* HfZrTiSnS8, 2D sheet: HSEsol (remark: doubtful: it includes the strain energy of another functional's geometry) enthalpy of mixing from the two-dimensional end members Hf2TiSnS8 and Zr2TiSnS8 of the same structure type -0.971 meV per atom